Sc₄GaAl₃N₈ (scandium gallium aluminum nitride) (space group Pm), uniaxial [100] strain of +2%, laterally clamped; PET-OMAD-S (machine-learned potential); energy relative to the unstrained cell 5.368 meV/atom; uniaxial stress, positive in tension 8.491 GPa
beta-quartz SiO₂, biaxial ε_∥ = +1%, (101̄0) plane; non-SCC DFTB (tight binding); energy relative to the unstrained cell 1.757 meV/atom; mean in-plane stress, positive in tension 2.158 GPa
Al₂AsN (space group Cm), biaxial ε_∥ = -1%, (010) plane; SevenNet-l3i5 (machine-learned potential); energy relative to the unstrained cell 1.492 meV/atom; mean in-plane stress, positive in tension -1.521 GPa
CdPbSeTe (space group R3m), uniaxial [112̄0] strain of +3%; r²SCAN; energy relative to the unstrained cell 3.764 meV/atom; uniaxial stress, positive in tension 1.424 GPa